* TiRhCoGe (R3m), (0001) plane strained biaxially by -1.6%: HSE06 calculated band gap 1.02 eV